Computed values

cubic NaTaO3 in Pm-3m, +3% uniaxial strain along [001], other dimensions held by PBE -> wavenumber of the lowest-lying optical phonon at the Brillouin zone centre (negative if imaginary) -197.7 cm⁻¹
monoclinic ZrTaSi₂ in P2₁/m, monoclinic by PET-MAD-S 1.6 (machine-learned potential) -> wavenumber of the lowest-lying optical phonon at the Brillouin zone centre (negative if imaginary) 110.5 cm⁻¹